Task: estimate the r2SCAN+rVV10 result for Sr and Hf co-doped wurtzite AlN (25% and 25% of cation sites, respectively) (zero pressure, one Al24Sr12Hf12N48 SQS).
Answer: mass density ρ 5.756 g/cm3, ω_eff,⊥ of the polar phonons (⊥ c) 461 cm^-1 and c-axis effective polar phonon wavenumber 400 cm^-1

Q: What does DFT-PBEsol give for randomly placed Al atoms on Sc sites in Al3Sc [Pm-3m] (5.8 per 100 lattice sites, or 23% of the Sc sites)?
A: The ρ_calc is 2.99 g/cm3 and the (V − V_perfect)/V_perfect at equal number of lattice sites (uncertainty ≥ 0.5 pp) is -0.3 %.

Q: What does r2SCAN+rVV10 give for wurtzite AlN with Y on 8.33% of the cation sites, with the dopants confined to every second basal plane (stress-free, Al44Y4N48 cell)?
A: The mass density ρ is 3.516 g/cm3, the ω_eff,⊥ of the polar phonons (⊥ c) is 635 cm^-1 and the c-axis effective polar phonon wavenumber is 578 cm^-1.

Task: estimate the r2SCAN+rVV10 result for indium-doped wurtzite AlN, 8.33% of cation sites, column-ordered along the c direction (no external stress, supercell composition Al44In4N48).
Answer: mass density ρ 3.737 g/cm3, ω_eff,⊥ of the polar phonons (⊥ c) 655 cm^-1 and c-axis effective polar phonon wavenumber 601 cm^-1

Q: What does r2SCAN+rVV10 give for polar orthorhombic (Pca21) HfO2 with Sc on 6.25% of the cation sites and compensating vacancies on 1.56% of the O sites ((001) thin film under -2% biaxial strain, one quasirandom Hf30Sc2O63 supercell)?
A: The mass density ρ is 10.384 g/cm3 and the effective frequency of the polar phonons is 329 cm^-1.

Task: estimate the rev-vdW-DF2 result for solid Hf(C14H18Si2)(NEt2)2 (C14H18Si2 has SMILES C[Si]1(C)c2ccc[c-]2[Si](C)(C)c2ccc[c-]21) (molecular solid, space group: P21/c, formula units per primitive cell: 4, packing: hypothetical, from the Zr analog).
Answer: D_calc 1.646 g/cm3 and unique-axis length 9.060 Å

Q: What does r2SCAN+rVV10 give for polar orthorhombic (Pca21) Hf0.5Zr0.5O2 with Ho on 6.25% of the cation sites and compensating vacancies on 1.56% of the O sites (stress-free, one quasi-random Hf15Zr15Ho2O63 cell)?
A: The mass density ρ is 8.252 g/cm3 and the effective frequency of the polar phonons is 303 cm^-1.

Q: What does rev-vdW-DF2 give for solid Zr(C8H13O3)4 (C8H13O3 has SMILES CC([O-])=CC(=O)OC(C)(C)C) (molecular crystal, SG I41/a, 2 f.u./primitive cell)?
A: The D_calc is 1.337 g/cm3, the lattice constant a is 18.299 Å, the lattice constant c is 10.680 Å and the lowest optic mode frequency at the Brillouin-zone centre is 25 cm^-1.

Task: estimate the r2SCAN+rVV10 result for wurtzite AlN with Sr on 4.17% of the cation sites and Si on 4.17% of the cation sites (stress-free, one quasi-random Al44Sr2Si2N48 cell).
Answer: mass density ρ 3.399 g/cm3, ω_eff,⊥ of the polar phonons (⊥ c) 650 cm^-1 and c-axis effective polar phonon wavenumber 560 cm^-1

Task: estimate the r2SCAN+rVV10 result for GaN (wurtzite), Y content 25% of cation sites (zero pressure, one Ga36Y12N48 SQS).
Answer: mass density ρ 5.774 g/cm3, ω_eff,⊥ of the polar phonons (⊥ c) 499 cm^-1 and c-axis effective polar phonon wavenumber 427 cm^-1

Q: What does rev-vdW-DF2 give for solid Mg2(dmamp)2(acac)2 (P-1 molecular crystal with 1 formula unit in the primitive unit cell)?
A: The D_calc is 1.198 g/cm3 and the lowest optic mode frequency at the Brillouin-zone centre is 28 cm^-1.

Q: What does r2SCAN+rVV10 give for t-phase ZrO2 (space group P42/nmc) with 3.12 cation% Lu and 3.12 cation% Ta (zero pressure, one Zr30LuTaO64 SQS)?
A: The mass density ρ is 6.356 g/cm3 and the effective frequency of the polar phonons is 192 cm^-1.

Task: estimate the r2SCAN+rVV10 result for polar orthorhombic (Pca21) HfO2 with Gd on 3.12% of the cation sites and Ta on 3.12% of the cation sites (stress-free, one quasi-random Hf30GdTaO64 cell).
Answer: mass density ρ 10.479 g/cm3 and effective frequency of the polar phonons 308 cm^-1

Task: estimate the r2SCAN+rVV10 result for tetragonal (P42/nmc) Hf0.5Zr0.5O2 with Y on 6.25% of the cation sites and compensating vacancies on 1.56% of the O sites (clamped to the polar phase's (001) plane at -2% biaxial strain, in its own lowest orientation, one quasi-random Hf15Zr15Y2O63 cell).
Answer: mass density ρ 8.286 g/cm3 and effective frequency of the polar phonons 235 cm^-1

Task: estimate the r2SCAN+rVV10 result for Mg and Zr co-doped wurtzite AlN (16.7% and 16.7% of cation sites, respectively) ((0001) thin film under +2% biaxial strain, one quasirandom Al32Mg8Zr8N48 supercell).
Answer: mass density ρ 3.647 g/cm3, ω_eff,⊥ of the polar phonons (⊥ c) 580 cm^-1 and c-axis effective polar phonon wavenumber 454 cm^-1

Task: estimate the r2SCAN+rVV10 result for monoclinic (P21/c) Hf0.5Zr0.5O2 where La and Sc occupy 6.25% and 6.25% of the cation sites and compensating vacancies occupy 3.12% of the O sites (zero pressure, one Hf14Zr14La2Sc2O62 SQS).
Answer: mass density ρ 7.592 g/cm3 and effective frequency of the polar phonons 326 cm^-1

Task: estimate the r2SCAN+rVV10 result for Li and Si co-doped wurtzite GaN (4.17% and 8.33% of cation sites, respectively) (zero pressure, one Ga42Si4Li2N48 SQS).
Answer: mass density ρ 5.814 g/cm3, ω_eff,⊥ of the polar phonons (⊥ c) 561 cm^-1 and c-axis effective polar phonon wavenumber 538 cm^-1

Task: estimate the r2SCAN+rVV10 result for monoclinic Hf0.5Zr0.5O2 (P21/c) containing Mo substituents at 12.5% of cation sites, with charge neutrality kept by cation vacancies at 6.25% of cation sites (zero pressure, one Zr14Hf12Mo4O64 SQS).
Answer: mass density ρ 7.284 g/cm3 and effective frequency of the polar phonons 334 cm^-1

Q: What does r2SCAN+rVV10 give for polar orthorhombic (Pca21) HfO2 with Ca on 3.12% of the cation sites and compensating vacancies on 1.56% of the O sites ((001) thin film under -3% biaxial strain, one quasirandom Hf31CaO63 supercell)?
A: The mass density ρ is 10.685 g/cm3 and the effective frequency of the polar phonons is 333 cm^-1.

Task: estimate the DFT-PBEsol result for randomly distributed O interstitials in titanium disilicide (TiSi2) [Cmcm, no. 63] (concentration of 6.1 per 100 host sites).
Answer: ρ_calc 4.04 g/cm3 and (V − V_perfect)/V_perfect at equal number of lattice sites (uncertainty ≥ 0.5 pp) 5.1 %

Task: estimate the r2SCAN+rVV10 result for tetragonal (P42/nmc) ZrO2 (clamped to the polar phase's (011) plane at -3% biaxial strain, in its own lowest orientation).
Answer: mass density ρ 6.095 g/cm3 and effective frequency of the polar phonons 258 cm^-1

Task: estimate the DFT-PBEsol result for randomly placed C atoms on Si sites in CoSi [P213] (6.2 per 100 lattice sites, or 12% of the Si sites).
Answer: ρ_calc 6.82 g/cm3 and (V − V_perfect)/V_perfect at equal number of lattice sites (uncertainty ≥ 0.5 pp) -1.9 %

Task: estimate the r2SCAN+rVV10 result for monoclinic HfO2, space group P21/c, doped with erbium (6.25% of cation sites) and containing 1.56% compensating oxygen vacancies (ε_xx = ε_yy = 0% referred to the polar phase's (111) plane, this phase's own lowest-energy orientation, one SQS realization, Hf30Er2O63) (remark: the monoclinic phase is strongly distorted).
Answer: mass density ρ 9.887 g/cm3 and effective frequency of the polar phonons 277 cm^-1

Q: What does r2SCAN+rVV10 give for a-Ga2O3 (over 5 realizations of a 105-atom cell) (remark: a learned potential made the glass)?
A: The density is 5.38 g/cm³.